First-principles data

antiperovskite AlTi₃N
functional: r²SCAN
volume per atom: 13.9 Å3/atom